DFT results

| Crystal | Space group | Case | Functional | Surface energy [J m⁻²] |
|---|---|---|---|---|
| orthorhombic thallium fluoride | Pbcm, #57 | (100) slab | r2SCAN+rVV10 | 0.17 |